r²SCAN+rVV10 gives NiK$_{2}$Cl$_{6}$ (P-3m1, no. 164) a mass per unit volume of 2.67 g/cm3, an energy relative to competing phases of 54 meV per atom and a cohesion energy of 3.05 eV per atom.
r²SCAN+rVV10 gives SnMnO$_{4}$ (P2/c, no. 13) a mass per unit volume of 6.36 g/cm3 and a cohesion energy of 5.02 eV per atom.
r²SCAN+U predicts that Na2CuFeO4 (P21/m) has a mass per unit volume of 4.61 g/cm3 and an energy relative to competing phases of 24 meV per atom.
r2SCAN predicts that AuBi$_{2}$NdO$_{4}$ (P4/mmm, no. 123) has a mass per unit volume of 9.73 g/cm3 and an energy relative to competing phases of 76 meV per atom.
r2SCAN predicts that CuUPO (P4/nmm, no. 129) has a mass per unit volume of 9.75 g/cm3, an energy relative to competing phases of -30 meV per atom and a cohesion energy of 5.76 eV per atom.
r²SCAN+U predicts that NiHgRb$_{2}$F$_{6}$ (P4/mmm, no. 123) has a mass per unit volume of 5.55 g/cm3 and an energy relative to competing phases of 30 meV per atom.
r2SCAN predicts that Ni$_{4}$Mn$_{3}$Mg (Im-3m, no. 229) has a mass per unit volume of 6.99 g/cm3, a cohesion energy of 4.00 eV per atom and a DOS at the Fermi level of 0.364 per eV per atom.
LDA gives HfPbS$_{3}$ (Pnma, no. 62) a mass per unit volume of 7.25 g/cm3. Experiment gives it a density of 6.84 g/cm³ (orthorhombic, X-ray density).
r²SCAN+rVV10 predicts that CuAgCs$_{2}$Cl$_{6}$ (Fm-3m, no. 225) has a mass per unit volume of 4.33 g/cm3, an energy relative to competing phases of 11 meV per atom, a cohesion energy of 3.11 eV per atom and a DOS at the Fermi level of 0.27 per eV per atom.
r2SCAN predicts that double perovskite Ba$_{2}$NaIO$_{6}$ has a mass per unit volume of 5.97 g/cm3, an energy relative to competing phases of -81 meV per atom and a cohesion energy of 4.36 eV per atom.
PBE predicts that I (iodine) (I4/mmm, no. 139) has a mass per unit volume of 4.37 g/cm3, an energy relative to competing phases of 99 meV per atom, a cohesion energy of 1.21 eV per atom and a DOS at the Fermi level of 0.54 per eV per atom. When I (Cmce) is measured, the cohesive energy is 1.107 eV per atom (atomization enthalpy at 298 K). When I2 (Cmce) is measured, the density is 4.94 g/cm³ (293 K, given as specific gravity).
r²SCAN+rVV10 predicts that AgCu2TaSe4 (P-42m) has a mass per unit volume of 6.28 g/cm3, an energy relative to competing phases of 0 meV per atom and a cohesion energy of 4.35 eV per atom.
r2SCAN gives UKF$_{4}$ (P-6, no. 174) a mass per unit volume of 6.35 g/cm3, an energy relative to competing phases of -35 meV per atom and a cohesion energy of 5.32 eV per atom.
r²SCAN+rVV10 predicts that Fe$_{2}$NaO$_{3}$ (P-3m1, no. 164) has a mass per unit volume of 4.94 g/cm3, an energy relative to competing phases of 56 meV per atom, a cohesion energy of 4.89 eV per atom and a DOS at the Fermi level of 0.34 per eV per atom.
r2SCAN predicts that CuSi$_{2}$N$_{3}$ (Cmc2$_{1}$, no. 36) has a mass per unit volume of 4.52 g/cm3, an energy relative to competing phases of 136 meV per atom and a cohesion energy of 5.46 eV per atom.
r2SCAN predicts that tetragonal NdMn2Ge2 (I4/mmm) has a mass per unit volume of 6.98 g/cm3, an energy relative to competing phases of -132 meV per atom and a DOS at the Fermi level of 0.45 per eV per atom.